First-principles data

PtPd<sub>3</sub>Ge<sub>2</sub>Si<sub>2</sub> (Amm2, no. 38) was studied in MACE-MPA-0 (machine-learned potential), where its lowest optical phonon at the zone centre (negative if imaginary) equals 69.58 cm⁻¹.